DFT results

| Compound | Case | Method | Remark | Average binding energy per atom of the supported cluster, free-atom reference (positive = bound) [eV] | Energy required to break up into separate 2- and 2-atom clusters on the surface [eV] |
|---|---|---|---|---|---|
| Mg_4 on bare Si(100)-p(2×2) with tilted (buckled) dimers | most stable configuration found, no reaction with the surface | HSE06+D3(BJ)//r2SCAN+rVV10 | the same calculation in r2SCAN+rVV10 missed its lab check | 2.05 | 0.37 |